Task: estimate the r2SCAN result for P substituting for Al at the Σ3 (111)[1-10] symmetric tilt grain boundary in NiAl with the CsCl structure (on an Al site at a distance of 1.8 Å from the grain boundary plane, 1 solute atom per 0.57 nm² of boundary) (remark: not checked against measurements).
Answer: energy change on moving the solute from a substitutional site in bulk NiAl to the segregation site -0.61 eV